1. Fr4RbBr5 (1 0 0) (space group Immm), 5.1 Å slab: r²SCAN surface energy γ 0.2 J m⁻²
2. LaNi2Al5 (0 1 0) (space group Immm), 7.0 Å slab: MACE-MPA-0 (machine-learned potential) surface energy γ 1.5 J m⁻²
3. Pb5SSe3Te (1 0 0) (space group I4mm), 4.3 Å slab: BLYP (remark: doubtful: it includes the strain energy of another functional's geometry) surface energy γ 0.0 J m⁻²
4. Ti5CN4 (1 1 0) (space group I4/mmm), 6.3 Å slab: r2SCAN+rVV10 surface energy γ 1.8 J m⁻²
5. Nb8Mo (space group I4/mmm), (100) surface, 9.8 Å film: PET-MAD-S 1.6 (machine-learned potential) surface energy γ 2.5 J m⁻²
6. Rb2NbO3F (1 0 0) (space group I4mm), 10.0 Å slab: GAM (remark: doubtful: it includes the strain energy of another functional's geometry) surface energy γ 0.5 J m⁻²
7. Co3Cu (space group R-3m), (11-20) surface, 6.1 Å film: HSE (remark: doubtful: it includes the strain energy of another functional's geometry) surface energy γ 1.8 J m⁻²
8. TiNbRu2 (1 1 0) (space group P4/mmm), 10.8 Å slab: r²SCAN surface energy γ 2.4 J m⁻²